Simulation summary

clean GaAs(111)B-(2×2) surface, neutral S atom on As's site, 1.66 nm² slab cell / r2SCAN+rVV10 / mean S–host bond length in the top atomic layer (a threefold site) 2.36 Å / mean S–host nearest-neighbor distance in the fifth atomic layer 2.47 Å
clean Si(001)-2x1, neutral S atom on Si's site, 2.36 nm² slab cell / r2SCAN+rVV10 (remark: the dopant has lost some of that site's bonds; the reference's carrier lies at the surface, so it depends on that one's depth) / average bond length between a S atom in the sixth atomic layer and its host neighbors 2.33 Å